Computed values

compound; space group; method; remark; E_mix (ref. TaW₂Mo and TaW₂Nb, both Immm) [meV/atom]
Ta₃W₆NbMo₂; Immm, #71; WC; doubtful: it includes the strain energy of another functional's geometry; -6.772